First-principles data

CuPdSnY [F-43m], 119Sn Mössbauer spectroscopy / r2SCAN / Sn isomer shift δ (vs. CaSnO3 or SnO2) 1.52 mm/s / Mössbauer quadrupole splitting of tin 0.00 mm/s